At the PBEsol level, the band of the O-H stretch of weakly hydrogen-bonded OH bonded to Si (the higher in wavenumber of 2 such; 2 modes per cell) at the reacting site before the step O-SiMe3* + Si2Cl6 → O-Si(SiCl3)Cl2* + SiMe3Cl (earlier: SiMe3(NMe2) binds at O-H and loses NMe2 as HNMe2; SiCl3 = trichlorosilyl) on OH-terminated α-cristobalite SiO<sub>2</sub>(101) with 4.9 single Si-OH groups per nm² (supercell cross-section 1.6 nm²) (remark: not checked against measurements) shows an integrated IR absorption intensity per cell, polarised along the surface normal of 0.4 km/mol. According to PBEsol, the band of the Si-C stretch of CH3 bonded to Si (one mode per cell) at the reacting site after the step SiH3CH3(g) → SiH2CH3* + H* (at the two atoms of one dimer (bare Si and bare Si)) on clean Si(001)-(2×1) surface (supercell cross-section 2.4 nm²) (remark: not checked against measurements; the product may have lower forms) has an integrated IR absorption intensity per cell, polarised along the surface normal of 12 km/mol. At the r²SCAN+rVV10 level, the band of the bend of OH bonded to two Zn (the higher in wavenumber of 2 such; one mode per cell) at the reacting site after the step O-H* + Si(OEt)4 → O-Si(OEt)3* + EtOH on amorphous InGaZnO<sub>4</sub> surface model (OH coverage = 6.9 nm⁻²) (supercell cross-section 1.2 nm²) (remark: not checked against measurements; one small patch, and a learned potential made the glass; the product may have lower forms) shows an integrated IR absorption intensity per cell, polarised along the surface normal of 1.6 km/mol.